First-principles data

Calculations on an In atom (neighbours O at 2.04, 2.07, 2.15 and 2.16 Å; nearest metal Ga at 3.10 Å; 2.19 Å from the defect) at an O vacancy (charge +1; the missing O was bonded to 2 In and 1 Ga; nearest metals In at 2.0 Å, In at 2.2 Å, Ga at 2.8 Å, Zn at 3.8 Å and Zn at 4.0 Å) in low-density non-crystalline InGaZnO4 (mass density 5.53 g/cm³) with DFT (r2SCAN) (remark: not checked against measurements; a learned potential made the glass; this method's Ga and In couplings were 30 to 70% too small in two measured radicals; the isotropic part lacks core polarization; this form is never the stable one in HSE06) yield a ¹¹⁵In isotropic hyperfine coupling constant of 645 MHz, a smallest-magnitude principal value of the ¹¹⁵In hyperfine tensor of 605 MHz, a principal hyperfine parameter Aii of ¹¹⁵In (second largest in magnitude) of 614 MHz and a largest-magnitude principal value of the ¹¹⁵In hyperfine tensor of 716 MHz.